Simulation summary

At the SevenNet-0 (machine-learned potential) level, CaCdSn (space group P6_3/mmc, no. 194) shows an elastic constant C44 of 12.82 GPa, a Poisson's ratio (Hill average) of 0.350, a longitudinal speed of sound in a polycrystal of 2.947 km/s, a transverse speed of sound in a polycrystal of 1.415 km/s and an elastic Debye temperature of 158.3 K. According to PET-MAD-S 1.6 (machine-learned potential), TiSiP (space group P4/nmm, no. 129) has a volume of 14.6 Å³ per atom.